First-principles data

Within HSE06, LuAs2O4Cl (P4/mmm) (on the lattice of LuSb2O4Cl) is found to have a calculated VBM–CBM gap of 1.36 eV.

D022 niobium trialuminide (I4/mmm) (under biaxial strain of -2.4% in the (110) plane, other dimensions fixed) was studied in HSE06, where its calculated VBM–CBM gap equals 0.00 eV. In the lab, unstrained NbAl3 (phase not stated) shows a band gap of 0 eV (metallic, no gap).

Within HSE06, RbCaCO3F (P-6m2) (on the lattice of RbSrCO3F) is found to have a calculated VBM–CBM gap of 5.76 eV.

Within DD-r2SCANH, rock-salt lithium fluoride (+1.6% (110) biaxial strain) is found to have a calculated VBM–CBM gap of 15.27 eV. Experiment gives unstrained LiF (Fm-3m) a band gap of 13.6 eV (direct).

Within HSE06, InGa₃P₃Sb (P3m1) (under an applied pressure of 3 GPa) is found to have a calculated VBM–CBM gap of 0.38 eV.

Within PBEsol+SOC, YMn₂Zn (R3m) is found to have a calculated VBM–CBM gap of 0.00 eV.

TlSbF6 (C2/m) (-0.5% biaxial strain in the (001) plane) was studied in LDA, where its calculated VBM–CBM gap equals 4.05 eV.

Within r2SCAN, LaLuNb₂O₈ (Cm) (under biaxial strain of +2% in the (001) plane, other dimensions fixed) is found to have a calculated VBM–CBM gap of 3.20 eV.

Within PBEsol, Pb₂Zn₂S₃Te (Pm) is found to have a calculated VBM–CBM gap of 1.46 eV.

Sr₃Al₂O₆ (tristrontium aluminate) (I4/mmm) was studied in B3PW91, where its calculated VBM–CBM gap equals 3.94 eV. Experimentally, Sr3Al2O6 (Pa-3) has a band gap of 6.3 eV.

FeSbAs (Pmn2₁) was studied in MS1, where its calculated VBM–CBM gap equals 0.38 eV.

Within HSEsol, NbHfAl (Imma) is found to have a calculated VBM–CBM gap of 0.00 eV.